We ran LAK on r2SCAN geometries on a Zn atom (bonded to 4 O at 1.92 to 2.05 Å) (the higher in coupling of 2 such) in amorphous Ga-Zn oxide (Ga:Zn = 1:2) (defect-free, quenched sample 5) (remark: such values missed their lab check; a learned potential made the glass) and found that its ⁶⁷Zn quadrupole coupling constant (C_Q) is 19.0 MHz.
When a Zn atom (bonded to 4 O; 3.77 Å from the defect) at an O vacancy (charge +2; the missing O was bonded to 4 Zn; nearest metals Zn at 1.9 Å, Zn at 2.0 Å, Zn at 2.1 Å, Zn at 2.9 Å and Zn at 3.3 Å) in non-crystalline In-Zn oxide of metal composition In:Zn = 1:5 is calculated with LAK on r2SCAN geometries (remark: such values missed their lab check; a learned potential made the glass), the ⁶⁷Zn quadrupole coupling constant (C_Q) is 25.4 MHz.
When a Zn atom (bonded to 3 O; 3.61 Å from the defect) at an O vacancy (charge 0; the missing O was bonded to 4 Zn; nearest metals Zn at 1.6 Å, Zn at 1.7 Å, Zn at 1.7 Å, Zn at 2.0 Å and Zn at 3.1 Å) in non-crystalline Ga-Zn oxide of metal composition Ga:Zn = 1:5 is calculated with HSE06 on r2SCAN geometries (remark: such values missed their lab check; a learned potential made the glass), the ⁶⁷Zn quadrupole coupling constant (C_Q) is 52.3 MHz.
We ran r²SCAN on a Zn atom (bonded to 4 O; to 5 O without the defect; 3.59 Å from the defect) at an O vacancy (charge +2; the missing O was bonded to 2 In and 2 Zn; nearest metals In at 2.4 Å, In at 2.4 Å, Zn at 2.5 Å, Zn at 2.5 Å and Zn at 2.8 Å) in non-crystalline In-Zn oxide of metal composition In:Zn = 1:2 (remark: such values missed their lab check; a learned potential made the glass; includes a lasting rearrangement of the glass) and found that its ⁶⁷Zn quadrupole coupling constant (C_Q) is 15.7 MHz and its EFG asymmetry parameter η is 0.89.
We ran HSE06 on r2SCAN geometries on a Zn atom (bonded to 4 O; 3.55 Å from the defect) at an O vacancy holding two H (charge +2; as one H on metal and a hydroxyl; the missing O was bonded to 3 In and 1 Zn; nearest metals Zn at 1.7 Å, In at 2.0 Å, In at 2.6 Å, In at 3.0 Å and In at 3.6 Å) in non-crystalline In-Zn oxide of metal composition In:Zn = 1:3 (remark: such values missed their lab check; a learned potential made the glass; the sign means little, as η is near 1) and found that its ⁶⁷Zn quadrupole coupling constant (C_Q) is -21.5 MHz.
We ran LAK on r2SCAN geometries on a Zn atom (bonded to 4 O; 3.34 Å from the defect) at an O vacancy with one H 3.6 Å away (charge -1; as H on metal; the missing O was bonded to 4 Zn; the metals nearest to the vacant site are Zn at 1.6 Å, In at 1.6 Å, Zn at 1.9 Å, Zn at 3.3 Å and Zn at 3.5 Å) in non-crystalline In–Ga–Zn oxide with [In]:[Ga]:[Zn] = 1:3:6 (remark: such values missed their lab check; a learned potential made the glass; metals trap two of the electrons, and in HSE06 such forms are almost never as stable as charge +1) and found that its ⁶⁷Zn quadrupole coupling constant (C_Q) is 28.7 MHz.